First-principles data

amorphous-phase InGaZnO4, Zn atom (neighbours O at 1.89, 1.99, 2.01 and 2.02 Å; nearest metal Zn at 2.86 Å; 6.54 Å from the defect) at an O vacancy holding one H (charge 0; as H on metal; the missing O was bonded to 2 In and 1 Ga; nearest metals Ga at 2.1 Å, Ga at 2.3 Å, In at 2.5 Å, In at 2.7 Å and In at 3.4 Å)
functional: r²SCAN
remark: a learned potential made the glass; it may ionize in a larger cell; this form is never the stable one in HSE06
Ns↑ − Ns↓ in the atom's PAW sphere: 0.007 electrons
p-orbital spin population in the atom's PAW sphere: 0.004 electrons
d component of the site-projected spin magnetisation (PAW sphere): 0.000 electrons